{"formula": "a free-standing (010) film of 6 cation layers cut from monoclinic (P21/c) ZrO2", "case": "2×1 cell, bare", "xc": "r²SCAN+rVV10", "remark": "not checked against measurements", "surface energy per unit area (mean of both faces) [J m-2]": 1.60, "relative energy with the bulk monoclinic (P21/c) phase set to zero [meV per cation]": 446.5, "absolute vacuum-level difference between the two surfaces [eV]": 0.00}
{"formula": "a free-standing (010) film of 6 cation layers cut from polar orthorhombic (Pca21) Hf0.5Zr0.5O2", "case": "polar axis c, Hf and Zr in alternate planes, 2×1 cell, bare", "xc": "PBEsol on r²SCAN+rVV10 geometries", "remark": "not checked against measurements", "surface energy per unit area (mean of both faces) [J m-2]": 1.64, "relative energy with the bulk monoclinic (P21/c) phase set to zero [meV per cation]": 508.4, "ΔE_bulk of the parent phase relative to the m-phase (P21/c) [meV per cation]": 55.2, "absolute vacuum-level difference between the two surfaces [eV]": 0.00}